Calculations on the Ru4WSc3 (11-26) surface (R-3m) with r2SCAN meta-GGA yield a surface energy of 2.61 J/m².
Calculations on the Ca3O5C (100) surface (Pnma) with r2SCAN meta-GGA yield a surface energy of 0.71 J/m².
With r2SCAN meta-GGA, we obtain for the (111) surface of Hf3SnO8 (P2) a surface energy of 1.46 J/m².
Calculations on the Ga2Nd2SrO7 (100) surface (Cc) with r2SCAN meta-GGA (remark: may be polar) yield a surface energy of 1.36 J/m².
With r2SCAN meta-GGA, we obtain for the (01-12) surface of Ga15Al16Ge2As31 (R3m) (remark: may be polar) a surface energy of 1.00 J/m².
With r2SCAN+rVV10, we obtain for the In4HgTe2Se (100) surface (P2/m) (remark: perhaps lowered by a distortion) a surface energy of 0.56 J/m².
With r2SCAN meta-GGA, we obtain for the ZrSc2O (110) surface (Cmmm) a surface energy of 1.60 J/m².
With r2SCAN meta-GGA, we obtain for the AlPt3Fe2 (121) surface (P21/m) a surface energy of 1.70 J/m².
Calculations on the TaAl2S6 (11-21) surface (P-31m) with r2SCAN+D4 yield a surface energy of 0.28 J/m².
Calculations on the VCuNa2Se4 (001) surface (C2) with r2SCAN+rVV10 yield a surface energy of 0.24 J/m².
With r2SCAN meta-GGA, we obtain for the Th3P4-type Zr3N4 (100) surface a surface energy of 2.10 J/m².
Calculations on the Rh4Fe3Li (321) surface (Im-3m) with r2SCAN meta-GGA yield a surface energy of 2.32 J/m².